Simulation summary

| Crystal | Space group | System | Functional | Magnetic moment [μB per atom] |
|---|---|---|---|---|
| Mo2NiCo | P3m1 | - | DFT (LDA) | 0.2 |
| CoIrAl2 | P4/mmm, tetragonal | - | DFT-PBE | 0.1 |
| MnAl3 | Pm-3m, cubic | - | BLYP | 0.5 |
| VWO4 | Pc, monoclinic | - | DFT-r2SCAN | 0.2 |
| antiperovskite Mn3AlN | - | - | optB88-vdW | 0.5 |
| Ba2FeNbO6 | Amm2, orthorhombic | -0.8% biaxial strain in the (001) plane | DFT-PBE | 0.4 |
| HfVO4 | P-4m2, tetragonal | at 3 GPa | vdW-DF-C09 | 0.2 |
| Mn3Fe3Ge2 | P-6m2, hexagonal | -4.5% uniaxial strain along [0001] | DFT-PBE | 1.3 |